DFT results

At the DFT (r2SCAN) level, NaSi2BO6 (space group I-4, #82) shows an ε_∞ (r2SCAN) of 2.39.
According to DFT (r2SCAN), Ge2HS4Cl (space group P1) has an ε_∞ (r2SCAN) of 4.29.
According to DFT (r2SCAN), AlNaK2As2 (space group Ibam, #72) has an ε_∞ (r2SCAN) of 5.75.
According to DFT (r2SCAN), BiK3Br6 (space group R3, #146) has an ε_∞ (r2SCAN) of 3.02.